Crystal, Symmetry, System, Theory, Remark, Result
Zn2V3O8, P63mc, -, r²SCAN+U, -, formation energy -2.21 eV/atom
Ruddlesden-Popper Sr₃Fe₂O₆, No. 139, -, r2SCAN meta-GGA, -, density 5.18 g/cm³; energy above competing phases -25 meV/atom; cohesive energy 5.41 eV/atom
Ti₅In₄Al, No. 123, "double counting: fixed, bands: r2scan, kelvin: 600", "r²SCAN+DMFT at 600 K with a fixed double counting, paramagnetic", -, "paramagnet's gap by DMFT 0.0 eV; mass enhancement by DMFT 1.36; electronic heat capacity coefficient γ by DMFT, per formula unit 25.6 mJ/(mol K²); paramagnet's largest lasting local moment along one axis by DMFT 0.36 μB; largest instantaneous local moment along one axis by DMFT 1.63 μB"
KCo₂Se₂, No. 139, -, r2SCAN meta-GGA, -, net magnetic moment 0.00 μB/atom
Ni₄Au₂Si₇, No. 12, -, r2SCAN meta-GGA, -, net magnetic moment 0.00 μB/atom
LaPd₂Al₂(112) slab, No. 129, -, r2SCAN meta-GGA, -, work function 3.66 eV
Sc₆Sb₅Te, No. 12, -, r2SCAN meta-GGA, -, shear modulus 43 GPa; Young's modulus 107 GPa
BSe₂ (boron diselenide), No. 14, -, r²SCAN+rVV10, -, bulk modulus 17 GPa
CuZn₂GaTe₄, No. 82, -, r2SCAN meta-GGA, -, formation energy -0.45 eV/atom
Cs2Ni3S4, Fmmm, -, the RPA on formation and cohesion (on r²SCAN's orbitals), -, formation energy by the RPA -0.85 eV per atom
Fe₃Co₃Si₂, No. 160, -, r2SCAN meta-GGA, -, volume 10.8 Å³/atom
LiSrP, No. 194, -, r²SCAN+rVV10, -, density 3.16 g/cm³; cohesive energy 3.53 eV/atom
Ho₄BS₃(201) slab, No. 65, -, r2SCAN meta-GGA, -, work function 2.92 eV
cristobalite-type BAsO4, I-4, -, G0W0 from r²SCAN (with r²SCAN's spin-orbit coupling added), -, computed least direct gap by G0W0 with spin-orbit coupling 8.71 eV; computed excess of the least direct gap over the band gap by G0W0 with spin-orbit coupling 0.44 eV
FeCu, No. 123, -, r2SCAN meta-GGA, -, bulk modulus 163 GPa
Cr3Pt, Pm-3n, -, r2SCAN meta-GGA, -, shear modulus 94 GPa; Young's modulus 224 GPa
rhombohedral aluminum carbide, -, -, r2SCAN meta-GGA, -, net magnetic moment 0.00 μB/atom
Mn₂Fe, No. 139, -, "r²SCAN+DMFT at 600 K with a fixed double counting, paramagnetic", -, paramagnet's gap by DMFT 0.0 eV; largest instantaneous local moment along one axis by DMFT 2.98 μB; lasting local moment by DMFT 2.42 μB
Ca₂Si₅N₈(111̄) slab, No. 9, -, r2SCAN meta-GGA, may be polar, surface energy 2.17 J/m2
tetragonal diplatinum silicide, -, -, "a learned potential, quasi-harmonic to first order, on a structure that the potential relaxed and DFT didn't", -, mean linear thermal expansion at 300 K by a learned potential 7.8 10⁻⁶/K; mean linear thermal expansion from 300 to 1000 K by a learned potential 8.4 10⁻⁶/K; mean Grüneisen parameter at 300 K by a learned potential 2.18; thermal pressure coefficient at 300 K by a learned potential 5.43 MPa/K; thermal expansion along a at 300 K by a learned potential 3.5 10⁻⁶/K; thermal expansion along b at 300 K by a learned potential 3.5 10⁻⁶/K
HgIn₂Te₂(110) slab, No. 72, -, r2SCAN meta-GGA, -, surface energy 0.06 J/m2
Zr₅ZnSn₃(0001) slab, No. 193, -, r2SCAN meta-GGA, -, surface energy 1.64 J/m2
Ca2Hf3O8, C2/m, -, the RPA on formation and cohesion (on r²SCAN's orbitals), -, cohesive energy by the RPA 6.83 eV per atom; formation energy by the RPA -3.61 eV per atom
ordered Ge₀.₂₅Si₀.₇₅, No. 115, -, HSE06 hybrid DFT, -, volume 20.7 Å³/atom